- ZrN (P63/mmc, #194): DFT-PBEsol lowest optical phonon frequency at Γ (imaginary shown as negative) 187.2 cm-1
- ZrNCl, atomically thin sheet, in-plane uniaxial ε = -0.75%, ⊥ shortest lattice translation: DFT-r2SCAN lowest optical phonon frequency at Γ (imaginary shown as negative) 119.4 cm-1
- zincblende GaN (F-43m, #216), uniaxial [111] strain of +2.25%, laterally clamped: DFT-PBE lowest optical phonon frequency at Γ (imaginary shown as negative) 483.2 cm-1, average electronic part of the relative permittivity 6.347, orientationally averaged refractive index in the long-wavelength limit 2.519; vs lab value: unstrained GaN (zinc blende, F-43m): electronic permittivity = 5.35 (single crystal, 300 K); unstrained GaN (zincblende, F-43m): refractive index = 2.25 (at 1550 nm)
- PtOS (P3m1, #156): vdW-DF lowest optical phonon frequency at Γ (imaginary shown as negative) 329.9 cm-1
- In2Ga4AlP7 (Imm2, #44): GFN1-xTB (tight binding) lowest optical phonon frequency at Γ (imaginary shown as negative) 42.12 cm-1
- Sc2V2CoCu (P4/mmm, #123): PET-OMat-S (machine-learned potential) lowest optical phonon frequency at Γ (imaginary shown as negative) 90.26 cm-1
- α-Mg3Sb2, +0.5% isotropic strain within the (11-20) plane: PET-OMat-S (machine-learned potential) lowest optical phonon frequency at Γ (imaginary shown as negative) 70.45 cm-1
- C (Fd-3m, #227), +3% biaxial strain in (110), no Poisson relaxation: PBEsol+D3(BJ) lowest optical phonon frequency at Γ (imaginary shown as negative) 1207 cm-1
- MgZnPI (P3m1, #156), +1.6% isotropic strain within the (0001) plane: DFT-r2SCAN lowest optical phonon frequency at Γ (imaginary shown as negative) 48.65 cm-1
- Sr2ZrTiO6 (P4/mmm): rigid-ion Morse (force field) lowest optical phonon frequency at Γ (imaginary shown as negative) 93.24 cm-1
- CoNiTe2 (P-3m1, #164), -1% strain applied along the [0001] axis: SevenNet-l3i5 (machine-learned potential) lowest optical phonon frequency at Γ (imaginary shown as negative) -28.54 cm-1
- Ti2WN3 (I4/mmm, #139): PET-OMAD-S (machine-learned potential) lowest optical phonon frequency at Γ (imaginary shown as negative) -54.96 cm-1